First-principles data

r2SCAN gives ScIr(BO3)2 (R-3, no. 148) a proportion of the positive part of the thermal expansion coefficient α at 300 K cancelled by phonons with Grüneisen parameter γ < 0, from the r2SCAN functional of 3 % and a r2SCAN full-QHA average linear CTE at 300 K of 3.9 ×10⁻⁶ K⁻¹.